C1 La6 N2 in P-1, triclinic, (110) face, 9.3 Å film; r²SCAN (remark: doubtful: the cells may differ in a second way, such as a distortion that only some of them made, so their differences needn't come from the stated change); near-Fermi-level density of states (DOS, window half-width ≈ 0.2 eV): 0.908 states/eV per atom
Cu6 Ge1 Zn5 in P2/m, monoclinic, Co dopant on a Cu site (next to 4 Cu, 2 Ge and 6 Zn), 1 in 12; GGA-PBEsol (remark: doubtful: it relaxed to a cell whose proportions differ from the given one's by over 8%); near-Fermi-level density of states (DOS, window half-width ≈ 0.4 eV): 0.299 states/eV per atom
Pt5 W1 in Cmmm, orthorhombic, (100) face, 5.8 Å film; r²SCAN; near-Fermi-level density of states (DOS, window half-width ≈ 0.2 eV): 0.907 states/eV per atom
O4 Ti1 W1 in P21212, orthorhombic, (100) face, 11.6 Å film; DFT-LDA; near-Fermi-level density of states (DOS, window half-width ≈ 0.2 eV): 0.404 states/eV per atom